{"formula": "Cr2Mo2FeCoB4", "sg": "P2/m", "xc": "SCAN", "D(E) averaged from about 0.4 eV below to about 0.4 eV above EF [states/eV per atom]": 0.492, "spin polarization around the Fermi energy [%]": 13.90, "max. atomic spin moment ms [μB]": 1.893}
{"formula": "HfZr3Ni7Ge6", "sg": "R-3m", "xc": "r²SCAN", "D(E) averaged from about 0.4 eV below to about 0.4 eV above EF [states/eV per atom]": 0.743}
{"formula": "Ga3TiO6", "sg": "R3", "xc": "r²SCAN", "remark": "doubtful", "D(E) averaged from about 0.4 eV below to about 0.4 eV above EF [states/eV per atom]": 0.267, "spin polarization around the Fermi energy [%]": 97.01}
{"formula": "ordered PtS0.5SeTe0.5", "sg": "Pm", "xc": "r2SCAN+rVV10", "D(E) averaged from about 0.4 eV below to about 0.4 eV above EF [states/eV per atom]": 0.241}
{"formula": "molybdenum mononitride", "sg": "P6_3/mmc", "xc": "DFT-LDA", "D(E) averaged from about 0.4 eV below to about 0.4 eV above EF [states/eV per atom]": 0.395}
{"formula": "B1 zirconium nitride", "case": "neutral nitrogen vacancy (V_N), supercell size: 32 atoms", "xc": "vdW-DF-cx", "D(E) averaged from about 0.4 eV below to about 0.4 eV above EF [states/eV per atom]": 0.360}
{"formula": "In2SbBi", "case": "Ge substituting for Bi (site 2 of 3) in a sheet, 1 in 6", "xc": "DFT-LDA", "remark": "doubtful", "D(E) averaged from about 0.4 eV below to about 0.4 eV above EF [states/eV per atom]": 0.347}
{"formula": "SnIn3Au2", "sg": "R3m", "xc": "r²SCAN", "D(E) averaged from about 0.4 eV below to about 0.4 eV above EF [states/eV per atom]": 0.350}
{"formula": "Pt4Os", "sg": "R-3m", "case": "neutral platinum vacancy (V_Pt) (next to 12 Pt), supercell size: 35 atoms", "xc": "r²SCAN", "D(E) averaged from about 0.4 eV below to about 0.4 eV above EF [states/eV per atom]": 1.077}
{"formula": "ZrSSe", "sg": "P6_3mc", "case": "neutral selenium-on-zirconium antisite defect (Se_Zr), supercell size: 24 atoms", "xc": "PBE+D3(BJ)", "D(E) averaged from about 0.4 eV below to about 0.4 eV above EF [states/eV per atom]": 0.225}
{"formula": "PtCaSi3", "sg": "I4mm", "case": "barium-for-calcium substitution (Ba_Ca), 1 out of 5", "xc": "r²SCAN", "D(E) averaged from about 0.4 eV below to about 0.4 eV above EF [states/eV per atom]": 0.277}
{"formula": "Al4Ni3Mn", "sg": "P4/mmm", "case": "germanium-for-aluminum substitution (Ge_Al) (8-fold site), 6.25% Ge-doped", "xc": "GGA-PBEsol", "D(E) averaged from about 0.4 eV below to about 0.4 eV above EF [states/eV per atom]": 0.467, "spin polarization around the Fermi energy [%]": -13.09, "M_tot per cell [μB]": 7.884, "max. atomic spin moment ms [μB]": 2.031}
{"formula": "CuGeAs", "sg": "F-43m", "case": "neutral nitrogen interstitial (N_i), supercell size: 24 atoms", "xc": "DFT-LDA", "D(E) averaged from about 0.4 eV below to about 0.4 eV above EF [states/eV per atom]": 0.327}
{"formula": "ordered PtSSe0.5Te0.5", "sg": "P3m1", "case": "chlorine-for-sulfur substitution (Cl_S) (site 2 of 2), 1 out of 8", "xc": "PBE+D3(BJ)", "D(E) averaged from about 0.4 eV below to about 0.4 eV above EF [states/eV per atom]": 0.339}
{"formula": "YPd3N2I2", "sg": "Cc", "xc": "GGA-PBE", "D(E) averaged from about 0.4 eV below to about 0.4 eV above EF [states/eV per atom]": 0.400}
{"formula": "ZrTiSi4", "sg": "Amm2", "case": "neutral Si vacancy (site 3 of 4), 30-atom cell", "xc": "r²SCAN", "D(E) averaged from about 0.4 eV below to about 0.4 eV above EF [states/eV per atom]": 0.283}
{"formula": "layered TiLiO2", "case": "bismuth-for-titanium substitution (Bi_Ti), 25% Bi-doped", "xc": "r2SCAN+rVV10", "D(E) averaged from about 0.4 eV below to about 0.4 eV above EF [states/eV per atom]": 0.453}
{"formula": "ordered TiGe0.5Si1.5", "sg": "C2", "case": "zirconium-for-titanium substitution (Zr_Ti) (next to 3 Ge and 7 Si), 1 out of 12", "xc": "r²SCAN", "D(E) averaged from about 0.4 eV below to about 0.4 eV above EF [states/eV per atom]": 0.334}
{"formula": "PtNiFe4Co6", "sg": "Fmm2", "xc": "GGA-PBE", "D(E) averaged from about 0.4 eV below to about 0.4 eV above EF [states/eV per atom]": 1.136, "spin polarization around the Fermi energy [%]": -46.26, "max. atomic spin moment ms [μB]": 2.576}
{"formula": "Al6WTi", "sg": "C2/m", "case": "gallium-for-aluminum substitution (Ga_Al) (next to 8 Al, 2 Ti and 2 W), 1 out of 18", "xc": "GGA-PBEsol", "D(E) averaged from about 0.4 eV below to about 0.4 eV above EF [states/eV per atom]": 0.297}
{"formula": "tantalum", "sg": "Im-3m", "xc": "DFT-LDA", "D(E) averaged from about 0.4 eV below to about 0.4 eV above EF [states/eV per atom]": 1.231}
{"formula": "NiIr2RuSi8", "sg": "Cmmm", "case": "zinc-for-iridium substitution (Zn_Ir), 1 out of 4", "xc": "GGA-PBEsol", "D(E) averaged from about 0.4 eV below to about 0.4 eV above EF [states/eV per atom]": 0.285}
{"formula": "PdPt3Si4", "sg": "Pm", "case": "gold-for-platinum substitution (Au_Pt) (site 2 of 3), 1 out of 12", "xc": "GGA-PBEsol", "D(E) averaged from about 0.4 eV below to about 0.4 eV above EF [states/eV per atom]": 0.267}
{"formula": "ZrSeTe", "sg": "P-6m2", "case": "neutral tellurium-on-selenium antisite defect (Te_Se), supercell size: 24 atoms", "xc": "GGA-PBE", "D(E) averaged from about 0.4 eV below to about 0.4 eV above EF [states/eV per atom]": 0.512}